First-principles data

SrCaB5O9Cl·H2O in P1 was studied in HSE, where its calculated energy band gap equals 7.15 eV.

Within r²SCAN+rVV10, Ag2HgSiSe3S in Cm is found to have an elastic shear modulus of 11.1 GPa, an E-modulus of 30.9 GPa, a Poisson's ratio of 0.39, a theoretical density of 6.11 g/cc, a K of 45.0 GPa and an A_U of 1.1.

Within r²SCAN, CdPt(PO4)2 in C2/m is found to have a CBM effective mass of 2.10 mₑ.

Within HSE, Na2WTe4O12 in C2/c is found to have a calculated energy band gap of 4.24 eV.

NiRh5Al4 in P4/mmm was studied in r²SCAN, where its magnetization equals 0.16 T and its spin polarization P at the Fermi energy equals -48 %.

MnFe3(PO4)4 in Pm was studied in r²SCAN+U, where its B/G ratio equals 1.18, its v_l equals 5.91 km s⁻¹, its transverse sound velocity equals 3.73 km s⁻¹, its average sound speed v_avg equals 4.10 km s⁻¹, its Debye temp. equals 542 K and its minimum lattice thermal conductivity κ_min equals 1.5 W m⁻¹ K⁻¹.

Ti4Ir3Zn in Fmmm was studied in r²SCAN, where its abs(C_Q) for Zn equals 6.37 MHz and its highest ν_NQR(Zn) equals 1.78 MHz.

Ag6Zn5 in C2/m was studied in r²SCAN, where its atomic volume equals 16.2 A^3/atom.